Computed values

r2SCAN+rVV10 predicts that the reaction Ru(EtCp)2 → C14H17Ru* + H* (by C-H scission, on the surface's metal atoms; Ru(EtCp)2 = bis(ethylcyclopentadienyl)ruthenium) on Ru(0001), with a quarter layer of O in hcp hollows (2×2) (1.01 nm² cell) (remark: this method missed its lab check on barriers; crowded by its periodic images) has a surface reaction barrier starting from the adsorbed state of 0.41 eV.

HSE06 ΔSCF on r2SCAN geometries predicts that a Ga atom (neighbours O at 1.81, 1.81, 1.83 and 1.94 Å; nearest metal Zn at 2.79 Å; 2.73 Å from the defect) at an O vacancy (charge +2; the missing O was bonded to 2 Ga and 1 Zn; nearest metals Zn at 1.6 Å, Ga at 2.4 Å, Ga at 2.7 Å, Zn at 3.5 Å and Ga at 3.5 Å) in a-In–Ga–Zn–O with cation ratio In:Ga:Zn = 2:3:1 (remark: not checked against measurements; a learned potential made the glass; without the cell's charged background, about 0.2 eV higher per unit of positive charge) has a Ga 2p core-level binding energy shift relative to the Ga average in the defect-free film of 0.23 eV.

r2SCAN+rVV10//rev-vdW-DF2 predicts that the reaction AlH(CH3)I* → AlHI* + CH3* on Al-terminated γ-TiAl(110) (remark: the same calculation in rev-vdW-DF2 missed its lab check; the slab's lower magnetic state isn't used; the top lies below the separated reactants or products) has an E$_a$ from the adsorbed reactant of 0.40 eV and a TS energy vs. gas-phase reactant of -1.70 eV.

transition-state theory on HSE06-D3(BJ)//r2SCAN+rVV10 gives the reaction C4H12NSi* + H2 → C4H13NSi + H* at a full inhibitor layer of bis(dimethylamino)dimethylsilane (bound by SiMe2(NMe2)2 + H* → SiC4H12N* + C2H7N; 2.0 per nm²) on amorphous TiO$_2$ with 4.1×10¹⁴ OH/cm² (1.46 nm² cell, gas at 10 Pa) (remark: r2SCAN+rVV10 missed its lab check on layers' densities and losses; one patch of a glass that a learned potential made; the loss may only thin the layer; the saddle covers only part of the step; with estimated vibrations) a log10 of the net rate per site in s⁻¹ at 150 °C, ignoring competing reactions of -22.1, a log10 of the net rate per site in s⁻¹ at 250 °C, ignoring competing reactions of -17.5, a log10 of the net rate per site in s⁻¹ at 350 °C, ignoring competing reactions of -14.4 and a log10 of the net rate per site in s⁻¹ at 450 °C, ignoring competing reactions of -12.1.

r2SCAN+rVV10 gives bulk zinc blende (F-43m) AlN (remark: not checked against measurements) a volume per cation of 20.75 Å³ and an energy relative to bulk wurtzite (P63mc) of 47.6 meV per cation.

r2SCAN+rVV10 predicts that Y-doped rutile TiO$_2$ with 2 Y replacing Ti and 1 O vacancy per 8 formula units (lowest arrangement found, (101) film clamped to the lattice of RuO2, space group P1) (remark: not checked against measurements; the rutile cell is partly reconstructed) has a strain energy relative to the unstrained cell of 93.3 meV per formula unit, an average biaxial stress (+ tensile, − compressive) of -4.1 GPa, an in-plane strain ε$_a$ imposed through the basal lattice constant (tensile > 0) of -5.73 % and an in-plane strain imposed via lattice parameter c (positive = tensile) of -0.98 %.

HSE06 hybrid DFT predicts that a near-interface N dangling bond back-bonded to two Si for Si$_2$N$_2$O on Si(001) (0.9 Å into the amorphous Si2N2O from interface 1, total charge +1, reaction: among the atoms of N-H + H on an anion, a step that breaks Si-H, Si-Si, Si-H and N-H and forms Si-Si, Si-N and H-H) (remark: one path at one site in one model; a more direct path may be much lower; an end point may not be fully relaxed; more than one step, with one saddle converged; not checked against measurements) has an E$_{TS}$ − E$_{FS}$ of 0.88 eV.

r2SCAN+rVV10 predicts that HfCl4 adsorbed on a full inhibitor layer of acetic acid (bound by AcOH + OH* → C2H3O2* + H2O; 0.7 per nm²) on methylated a-SiO$_2$ (SiOCH model) with 2.8 Si-CH$_3$ and 1.4 OH per nm² (1.45 nm² cell) (remark: not checked against measurements; one patch of a glass that a learned potential made; the slab may have a lower form) has an E$_{ads}$ of the molecule (negative = bound) of -0.99 eV.